[GGA-PBEsol] amorphous SiO2 with 4.1 OH per nm², band of the Si-O stretch of OH bonded to Ru and Si (one mode per cell) at the reacting site before the step O-H* + O-Ru(EtCp)* → (O)2Ru* + EtCpH (earlier: Ru(EtCp)(dmpd) binds at O-H and loses dmpd as Hdmpd; dmpd = 2,4-dimethylpentadienyl), 1.5 nm² cell (remark: not checked against measurements; one small patch, and a learned potential made the glass): infrared intensity (per cell, field normal to the surface) = 4.2 km/mol
[binary-encounter-Bethe (BEB) theory on G0W0 levels//ωB97X-D3(BJ)] gaseous Pd(acac), name: (acetylacetonato)palladium (remark: not checked against measurements): total electron-impact ionization cross section at 70 eV = 23.4 Å², total electron-impact ionization cross section at 100 eV = 23.1 Å², total electron-impact ionization cross section at 200 eV = 18.9 Å², total electron-impact ionization cross section at 500 eV = 11.4 Å², total electron-impact ionization cross section at 1000 eV = 6.99 Å²
[HISS] an N dangling bond (backed by three Ga) near the interface of HfO2 on GaN(0001), 1.2 Å into the GaN from interface 2, the N face, (000-1), of GaN against HfO2, total charge 0, reaction: N• + H2 → N-H + H (remark: one path at one site in one model; the released atom ends up bonded, not free; not checked against measurements): forward barrier = 0.33 eV
[r2SCAN-D4//ωB97X-D3(BJ)] gas-phase dissociation W(vtms)(CO)4 → W(vtms)(CO)3 + CO, vtms: vinyltrimethylsilane (remark: not checked against measurements): bond dissociation energy at 0 K = 1.68 eV